* Rb2NaMnF6 (I4/mmm), (100) surface, 11.7 Å film: r2SCAN+rVV10 (remark: doubtful: it includes the strain energy of another functional's geometry) surface energy γ 0.54 J m⁻²
* Rb4KH5 (R-3m, #166), (11-20) facet, 4.1 Å thick layer: HSE06 surface energy γ 0.23 J m⁻²
* Ti3VC3 (Cmcm, #63), (0 0 1) facet, 6.5 Å thick layer: HSE06 (remark: doubtful: it includes the strain energy of another functional's geometry) surface energy γ 1.85 J m⁻²
* ZnTe (F-43m), (110) surface, 17.1 Å film: optB86b-vdW (remark: doubtful: it includes the strain energy of another functional's geometry) surface energy γ 0.42 J m⁻²; vs experimental value: surface energy = 0.56 J/m² ((110) face, fracture energy, fracture experiments)
* Mg4ZrAg5 (P4/mmm, #123), (1 1 0) facet, 9.0 Å thick layer: PBEsol surface energy γ 1.12 J m⁻²
* SrZnGa (Imm2, #44), (1 0 0) facet, 4.6 Å thick layer: PET-OMat-S (machine-learned potential) surface energy γ 0.63 J m⁻²
* VCr2Mn (I4/mmm, #139), (1 0 0) facet, 8.0 Å thick layer: PBEsol surface energy γ 3.44 J m⁻²
* Fe2Hf3Si4 (C2/m, #12), (0 1 0) facet, 5.8 Å thick layer: PBEsol surface energy γ 2.38 J m⁻²
* Ta4Pt (I4/m), (100) surface, 10.6 Å film: EAM (force field) surface energy γ 2.15 J m⁻²
* CoNiCu (P4mm, #99), (1 1 0) facet, 5.2 Å thick layer: EAM (force field) surface energy γ 1.82 J m⁻²
* Y2CuGe6 (Amm2, #38), (0 1 0) facet, 8.0 Å thick layer: BEEF-vdW (remark: doubtful: it includes the strain energy of another functional's geometry) surface energy γ 0.80 J m⁻²
* MnFeGe (Pmmn), (010) surface, 3.8 Å film: HSE12s (remark: doubtful: it includes the strain energy of another functional's geometry) surface energy γ 1.09 J m⁻²
* TiWN2 (P3m1, #156), (11-20) facet, 7.6 Å thick layer: HSEsol (remark: doubtful: it includes the strain energy of another functional's geometry) surface energy γ 1.32 J m⁻²
* RhNi4 (I4/mmm, #139), (0 0 1) facet, 8.7 Å thick layer: PET-OMat-S (machine-learned potential) surface energy γ 2.42 J m⁻²
* Ca2CrNbO6 (P21/c, #14), (0 1 0) facet, 11.0 Å thick layer: PET-OMat-S (machine-learned potential) (remark: not the ground state) surface energy γ 1.23 J m⁻²
* RhSn (P63/mmc, #194), (11-20) facet, 7.8 Å thick layer: r2SCAN surface energy γ 1.43 J m⁻²
* Rh3Si (I4/mcm), (101) surface, 4.3 Å film: MS1 (remark: doubtful: it includes the strain energy of another functional's geometry) surface energy γ 2.25 J m⁻²
* FeCoNi2 (P-3m1), (10-10) surface, 6.4 Å film: r2SCAN (remark: doubtful: it includes the strain energy of another functional's geometry) surface energy γ 2.24 J m⁻²
* Sn4SbAs2 (I-42m, #121), (1 0 1) facet, 5.2 Å thick layer: r2SCAN+D3(BJ) surface energy γ 0.59 J m⁻²
* Co4Ni (Immm, #71), (0 0 1) facet, 18.3 Å thick layer: GAM (remark: doubtful: it includes the strain energy of another functional's geometry) surface energy γ 2.76 J m⁻²
* vacancy-ordered double perovskite Cs2TeBr6 (Fm-3m, #225), (1 1 1) facet, 12.6 Å thick layer: r2SCAN surface energy γ 0.08 J m⁻²
* CaLa2Te3 (P-3m1, #164), (10-10) facet, 3.9 Å thick layer: HSE06 (remark: doubtful: it includes the strain energy of another functional's geometry) surface energy γ 0.85 J m⁻²
* Au3Ge2 (P-1, #2), (0 1 0) facet, 5.3 Å thick layer: LDA (remark: doubtful: it includes the strain energy of another functional's geometry) surface energy γ 0.98 J m⁻²
* YbNi4P2 (P42/mnm), (001) surface, 8.8 Å film: HSE06 (remark: doubtful: it includes the strain energy of another functional's geometry) surface energy γ 1.73 J m⁻²